Calculated properties

crystal  system  theory  remark  ¹⁷O quadrupole coupling C_Q (eQV_zz/h) [MHz]  η (EFG)
InGaZnO4 (amorphous)  O atom (bonded to 3 In at 2.07 to 2.18 Å), no defects, quench #2  r2SCAN  such values missed their lab check; a learned potential made the glass  6.21  0.30